First-principles data

We ran r2SCAN on Cr1 Ni3 Pt12 (P4/mmm, no. 123) and found that its DOS at E<sub>F</sub> with SOC is 1.27 per eV per atom and its spin-orbit-corrected cohesive energy E<sub>coh</sub> is 5.08 eV atom⁻¹.

When Nb2 Ru3 Zn1 (Cmmm, no. 65) is calculated with r2SCAN, the volume is 15.0 A^3/atom.

When BaCo(PO4)2 (R-3) is calculated with r2SCAN+U, the volume is 12.1 A^3/atom.

We ran r2SCAN on double perovskite Ba<sub>2</sub>YReO<sub>6</sub> and found that its reflectivity for light of wavelength 450 nm is 15 %, its reflectivity for light of wavelength 550 nm is 13 %, its reflectivity for light of wavelength 633 nm is 12 % and its reflectivity for light of wavelength 650 nm is 11 %.

When Au1 C2 Hf4 In1 (P-6m2, no. 187) is calculated with r2SCAN, the ρλ product along the least favorable axis is 38.1 ×10⁻¹⁶ Ω m².

We ran r2SCAN on TlRa2LaCu2O7 (Pmm2) and found that its ⟨μ<sub>spin</sub>(Cu)⟩ including induced moments is 0.61 μ_B.

We ran r2SCAN+rVV10 on K2NpSnSe4 (P2/m) and found that its number of 3p electrons per potassium atom in filled states is 6.0, its occupied K 3p band center relative to the valence band maximum is -14.10 eV, its number of 6d electrons per neptunium atom in filled states is 2.3, its number of 5f electrons per neptunium atom in filled states is 3.9, its occupied Np 5f band center relative to the valence band maximum is -1.35 eV and its number of 5s electrons per tin atom in filled states is 1.9.

We ran r2SCAN+rVV10 on Sc2SeI2 (R-3m) and found that its bandgap calculated with spin–orbit coupling (SOC) is 0.00 eV.

We ran r2SCAN on Ta2Nb3Al (Cmmm) and found that its elastic modulus c<sub>44</sub> is 70.0 GPa, its elastic modulus c<sub>55</sub> is 82.5 GPa and its elastic modulus c<sub>66</sub> is 27.8 GPa.

When Ag2 Se4 Si1 Sr1 (I222, no. 23) is calculated with r2SCAN+rVV10, the elastic modulus c<sub>44</sub> is 18.4 GPa, the elastic modulus c<sub>55</sub> is 18.5 GPa and the elastic modulus c<sub>66</sub> is 20.1 GPa.

When Ca3 Ga3 Zn2 (Cmcm, no. 63) is calculated with r2SCAN, the elastic modulus c<sub>44</sub> is 28.7 GPa, the elastic modulus c<sub>55</sub> is 41.0 GPa and the elastic modulus c<sub>66</sub> is 35.5 GPa.

When Ba3 O9 Pu1 Sb2 (P-3m1, no. 164) is calculated with r2SCAN, the ΔH<sub>f</sub> is -2.57 eV atom⁻¹.

We ran r2SCAN+SOC on Ag3 P11 (Cm, no. 8) and found that its valence-band spin splitting Δ<sub>v</sub> is 1 meV, its valence-band spin-splitting constant is 0.08 eV Å and its energy separation of the spin-split conduction bands is 2 meV.

When Co2 Nb1 O24 P6 Ti3 (R3, no. 146) is calculated with r2SCAN+U, the convex hull distance ΔE<sub>hull</sub> is 42 meV atom⁻¹ and the D<sub>calc</sub> is 3.43 g/cm^3.

We ran r2SCAN on Au4 Si2 Sr1 (Cmmm, no. 65) and found that its elastic modulus c<sub>11</sub> is 156 GPa, its elastic modulus c<sub>12</sub> is 91.2 GPa, its elastic modulus c<sub>13</sub> is 39.1 GPa, its elastic modulus c<sub>22</sub> is 142 GPa, its elastic modulus c<sub>23</sub> is 88.1 GPa and its elastic modulus c<sub>33</sub> is 145 GPa.

When Y4PtTe2S (P2/m) is calculated with r2SCAN+rVV10, the volume is 26.1 A^3/atom.